Simulation summary

HSE06 run on gallium mononitride, Ga_i-Cd_Ga complex finished: total magnetic moment in charge state +2 = 0 μ_B, total magnetic moment in charge state 0 = 0 μ_B
HSE06 run on corundum (aluminum(III) oxide), Cu_i-La_Al complex finished: total magnetic moment in charge state +3 = 2 μ_B, total magnetic moment in charge state +1 = 0 μ_B